Simulation summary

Within r2SCAN+rVV10, IrTh3Te2 (C2/m) is found to have a modulus of elasticity in shear of 36 GPa and an elastic modulus of 91 GPa.
Within r2SCAN+rVV10, Fe_i in Bi3Sc4Te (Cmmm) is found to have a single-atom iron binding energy in the host of -1.21 eV, an effective volume of one added iron atom of 14.5 Å3 and a net cell magnetic moment change ΔM for one added Fe atom of 1.41 μB.
the Sc4SiTe3(10-1) surface (P2/c) was studied in r²SCAN, where its specific surface energy equals 0.53 J/m^2.
the Hf2C(10-14) surface (R-3m) was studied in r²SCAN, where its specific surface energy equals 1.97 J/m^2.
Within r²SCAN, V4SrBaN8 (P-31m) is found to have a theoretical density of 4.35 g/cm3, a decomposition energy ΔEd (compound minus competing phases) of -34 meV per atom and an atomisation energy per atom of 5.54 eV atom⁻¹.
the Ni3Mo2Si Laves phase(10-13) surface was studied in r²SCAN, where its specific surface energy equals 2.89 J/m^2.
the Rh2CaGe2(103) surface (I4/mmm) was studied in r²SCAN, where its specific surface energy equals 1.22 J/m^2.
Neutral Vac_O in double perovskite lanthanum magnesium titanate (O-rich) was studied in HSE, where its ΔEf equals 6.26 eV.